[PET-OMat-S (machine-learned potential)] orthorhombic SnPb4SeTe4 (space group Imm2): volume = 33.9 Å^3/atom
[DFT-LDA] α-PbO (space group P4/nmm): computed band gap = 1.25 eV [observed: band gap = 1.9 eV (tetragonal, indirect)]
[PET-MAD-S 1.6 (machine-learned potential)] monoclinic hafnium niobium molybdenum carbide Hf2Nb2Mo2C5 (space group Cm), -0.8% biaxial strain in the (001) plane: volume = 12.1 Å^3/atom
[mBJ] HfZrTi2O8 (space group C222), +3% uniaxial strain along [010], other dimensions held (remark: doubtful): electron band mass = 1.21 mₑ